Computed values

According to PBEsol, random substitution of silicon by germanium in WSi$_2$ (tungsten disilicide) in #139 (defect-to-lattice-site ratio 3.2:100, corresponding to 5% of the silicon positions) has a density of 10.1 g/cm³ and a volume change from the perfect crystal with as many sites (uncertain by 0.5 points or more) of 0.6 %.
According to r²SCAN+rVV10, wurtzite-structure AlN containing 16.7 at.% zinc and 16.7 at.% silicon relative to total cations ((0001) film, -1% biaxial strain, one Al$_{32}$Zn$_8$Si$_8$N$_{48}$ SQS) has a density of 3.859 g/cm³, an effective polar phonon frequency (perpendicular to c) of 656 cm-1 and an effective polar phonon frequency (along c) of 616 cm-1.
At the r²SCAN+rVV10 level, charge-compensated Gd-doped tetragonal HfO$_2$ (P42/nmc) with Gd on 12.5% of cation sites and vacancies on 3.12% of O sites (0 GPa, Hf$_{28}$Gd$_4$O$_{62}$ quasirandom supercell, single configuration) (remark: the tetragonal cell is distorted, and is tetragonal only on average) shows a density of 10.217 g/cm³.
At the r²SCAN+rVV10 level, charge-compensated Co-doped tetragonal Hf$_{0.5}$Zr$_{0.5}$O$_2$ (P42/nmc) with Co on 6.25% of cation sites and vacancies on 3.12% of O sites (0 GPa, Hf$_{15}$Zr$_{15}$Co$_2$O$_{62}$ quasirandom supercell, single configuration) shows a density of 8.095 g/cm³ and an effective polar phonon frequency of 219 cm-1.
According to PBEsol, the amorphous phase of Cu$_{65}$O$_{35}$ (melted and then quenched) (remark: a learned potential made the glass) has a density of 6.22 g/cm³.
At the rev-vdW-DF2 level, solid Ca(diglyme)(C2H12B2N)2 (C2H12B2N has SMILES [BH3-][N+]([BH3-])(C)C) (molecular crystal, space group Pnma, 4 formula units per primitive cell) shows a density of 1.040 g/cm³, a shortest lattice constant of 10.132 Å, a middle lattice constant of 11.136 Å and a longest lattice constant of 17.982 Å.
At the PBEsol level, the amorphous phase of Cu$_{80}$O$_{20}$ (melted and then quenched) (remark: a learned potential made the glass) shows a density of 7.78 g/cm³.
At the r²SCAN+rVV10 level, ZrO$_2$:Ti (Pca2₁, Ti on 12.5% of cation sites) ((001) film, -2% biaxial strain, one Zr$_{28}$Ti$_4$O$_{64}$ SQS) shows a density of 6.039 g/cm³ and an effective polar phonon frequency of 308 cm-1.
According to r²SCAN+rVV10, charge-compensated La-doped tetragonal Hf$_{0.5}$Zr$_{0.5}$O$_2$ (P42/nmc) with La on 6.25% of cation sites and vacancies on 1.56% of O sites (ε$_{xx}$ = ε$_{yy}$ = +3% referred to the polar phase's (111) plane, this phase's own lowest-energy orientation, one SQS realization, Hf$_{15}$Zr$_{15}$La$_2$O$_{63}$) (remark: the tetragonal cell is distorted, and is tetragonal only on average) has a density of 7.913 g/cm³ and an effective polar phonon frequency of 240 cm-1.
According to rev-vdW-DF2, solid Zn(C10H20N3S2)2 (C10H20N3S2 has SMILES CCN(CC)C(=S)N=C([S-])N(CC)CC) (P21/c molecular crystal with 4 formula units in the primitive unit cell) has a density of 1.355 g/cm³ and a lattice constant along the unique axis of 11.570 Å.
At the r²SCAN+rVV10 level, the monoclinic (P21/c) phase of ZrO$_2$ doped with Si at 6.25% of cation sites in a planar arrangement filling adjacent cation layers in sequence, perpendicular to the polar phase's c axis (Zr$_{30}$Si$_2$O$_{64}$ periodic cell, no epitaxial constraint, relaxed lattice) (remark: the monoclinic phase is strongly distorted) shows a density of 5.653 g/cm³ and an effective polar phonon frequency of 353 cm-1.
According to r²SCAN+rVV10, tetragonal (P42/nmc) ZrO2 with Lu on 6.25% of the cation sites and compensating vacancies on 1.56% of the O sites (clamped to the polar phase's (111) plane at -2% biaxial strain, in its own lowest orientation, one quasi-random Zr30Lu2O63 cell) has a density of 6.368 g/cm³ and an effective polar phonon frequency of 242 cm-1.
According to r²SCAN+rVV10, polar orthorhombic (Pca21) ZrO2 with N on 1.56% of the anion sites and F on 1.56% of the anion sites (stress-free, Zr32O62NF cell) has a density of 6.023 g/cm³ and an effective polar phonon frequency of 308 cm-1.
According to r²SCAN+rVV10, Y-doped polar orthorhombic Hf$_{0.5}$Zr$_{0.5}$O$_2$ (Pca2₁) with Y on 6.25% of cation sites and charge-compensating vacancies on 1.56% of O sites ((001) film, 0% biaxial strain, one Hf$_{15}$Zr$_{15}$Y$_2$O$_{63}$ SQS) has a density of 8.017 g/cm³ and an effective polar phonon frequency of 304 cm-1.
According to r²SCAN+rVV10, wurtzite AlN with 25% Sc on the cation sublattice, the Sc atoms filling neighboring basal planes in turn (Al$_{36}$Sc$_{12}$N$_{48}$ periodic cell, no epitaxial constraint, relaxed lattice) has a density of 3.338 g/cm³, an effective polar phonon frequency (perpendicular to c) of 618 cm-1 and an effective polar phonon frequency (along c) of 575 cm-1.
At the r²SCAN+rVV10 level, monoclinic P21/c Hf$_{0.5}$Zr$_{0.5}$O$_2$ with 6.25% cation-site Ca doping and 3.12% of O sites vacant for charge compensation (ε$_{xx}$ = ε$_{yy}$ = +2% referred to the polar phase's (001) plane, this phase's own lowest-energy orientation, one SQS realization, Hf$_{15}$Zr$_{15}$Ca$_2$O$_{62}$) shows a density of 7.577 g/cm³ and an effective polar phonon frequency of 343 cm-1.
At the r²SCAN+rVV10 level, wurtzite GaN with Li on 12.5% of the cation sites and Ti on 25% of the cation sites (stress-free, one quasi-random Ga30Ti12Li6N48 cell) shows a density of 5.082 g/cm³, an effective polar phonon frequency (perpendicular to c) of 546 cm-1 and an effective polar phonon frequency (along c) of 432 cm-1.
At the r²SCAN+rVV10 level, amorphous-phase SnO$_2$ (remark: a learned potential made the glass) shows a density of 6.86 g/cm³.
At the PBEsol level, randomly placed Al vacancies in Al3Hf in I4/mmm (D022 structure, 6.2 per 100 lattice sites, or 8% of the Al sites) shows a density of 6.27 g/cm³ and a volume change from the perfect crystal with as many sites (uncertain by 0.5 points or more) of -1.2 %.
At the r²SCAN+rVV10 level, monoclinic ZrO$_2$ (P21/c) with compensating vacancies on 1.56% of the O sites and 6.25 cat.% Al successively filling adjacent cation planes perpendicular to the b axis of the polar phase (Zr$_{30}$Al$_2$O$_{63}$ periodic cell, no epitaxial constraint, relaxed lattice) shows a density of 5.655 g/cm³ and an effective polar phonon frequency of 343 cm-1.
According to r²SCAN+rVV10, P21/c HfO$_2$ co-doped with 6.25% Y and 6.25% Sc on the cation sublattice, charge-compensated by vacancies on 3.12% of O sites (0 GPa, Hf$_{28}$Y$_2$Sc$_2$O$_{62}$ quasirandom supercell, single configuration) has a density of 9.372 g/cm³ and an effective polar phonon frequency of 342 cm-1.
At the r²SCAN+rVV10 level, Sr-doped polar orthorhombic HfO$_2$ (Pca2₁) with Sr on 6.25% of cation sites and charge-compensating vacancies on 3.12% of O sites ((111) film, 0% biaxial strain, one Hf$_{30}$Sr$_2$O$_{62}$ SQS) shows a density of 10.065 g/cm³ and an effective polar phonon frequency of 299 cm-1.
At the r²SCAN+rVV10 level, wurtzite GaN with La on 33.3% of the cation sites ((0001) film at -2% biaxial strain, one quasi-random Ga32La16N48 cell) shows a density of 6.441 g/cm³, an effective polar phonon frequency (perpendicular to c) of 372 cm-1 and an effective polar phonon frequency (along c) of 358 cm-1.
At the r²SCAN+rVV10 level, La-doped wurtzite AlN with La on 25% of cation sites, confined to alternate (0001) planes (Al$_{36}$La$_{12}$N$_{48}$ periodic cell, no epitaxial constraint, relaxed lattice) shows a density of 4.492 g/cm³, an effective polar phonon frequency (perpendicular to c) of 469 cm-1 and an effective polar phonon frequency (along c) of 476 cm-1.
According to r²SCAN+rVV10, monoclinic (P21/c) HfO2 with Ba on 3.12% of the cation sites and compensating vacancies on 1.56% of the O sites (clamped to the polar phase's (001) plane at +2% biaxial strain, in its own lowest orientation, one quasi-random Hf31BaO63 cell) has a density of 9.995 g/cm³ and an effective polar phonon frequency of 338 cm-1.
According to rev-vdW-DF2, solid In2(mmp)2(Me)4 (P21/c molecular crystal with 2 formula units in the primitive unit cell) has a density of 1.658 g/cm³ and a lattice constant along the unique axis of 15.066 Å.
At the r²SCAN+rVV10 level, charge-compensated Be-doped tetragonal Hf$_{0.5}$Zr$_{0.5}$O$_2$ (P42/nmc) with Be on 6.25% of cation sites and vacancies on 3.12% of O sites (0 GPa, Hf$_{15}$Zr$_{15}$Be$_2$O$_{62}$ quasirandom supercell, single configuration) shows a density of 7.964 g/cm³ and an effective polar phonon frequency of 228 cm-1.
At the rev-vdW-DF2 level, solid W(C9H12)(CO)3 (C9H12 has SMILES [CH2-]CCC[c-]1cccc1) (P21/c molecular crystal with 4 formula units in the primitive unit cell) shows a density of 2.295 g/cm³ and a lattice constant along the unique axis of 8.042 Å.
According to r²SCAN+rVV10, wurtzite-structure GaN containing 8.33 at.% lithium and 8.33 at.% tantalum relative to total cations (0 GPa, Ga$_{40}$Li$_4$Ta$_4$N$_{48}$ quasirandom supercell, single configuration) has a density of 6.292 g/cm³, an effective polar phonon frequency (perpendicular to c) of 520 cm-1 and an effective polar phonon frequency (along c) of 417 cm-1.
According to r²SCAN+rVV10, monoclinic P21/c Hf$_{0.5}$Zr$_{0.5}$O$_2$ doped with 6.25% Si on the cation sites (ε$_{xx}$ = ε$_{yy}$ = +1% referred to the polar phase's (111) plane, this phase's own lowest-energy orientation, one SQS realization, Hf$_{15}$Zr$_{15}$Si$_2$O$_{64}$) (remark: the monoclinic phase is strongly distorted) has a density of 7.559 g/cm³ and an effective polar phonon frequency of 275 cm-1.
According to r²SCAN+rVV10, Y,Ge-codoped polar orthorhombic (Pca2_1) Hf$_{0.5}$Zr$_{0.5}$O$_2$ with Y on 12.5% and Ge on 6.25% of the cation sites and compensating vacancies on 3.12% of the O sites (0 GPa, Hf$_{13}$Zr$_{13}$Y$_4$Ge$_2$O$_{62}$ quasirandom supercell, single configuration) has a density of 7.617 g/cm³ and an effective polar phonon frequency of 282 cm-1.
At the r²SCAN+rVV10 level, charge-compensated Fe-doped tetragonal Hf$_{0.5}$Zr$_{0.5}$O$_2$ (P42/nmc) with Fe on 18.8% of cation sites and vacancies on 4.69% of O sites (0 GPa, Hf$_{13}$Zr$_{13}$Fe$_6$O$_{61}$ quasirandom supercell, single configuration) (remark: the tetragonal cell is distorted, and is tetragonal only on average) shows a density of 7.590 g/cm³ and an effective polar phonon frequency of 265 cm-1.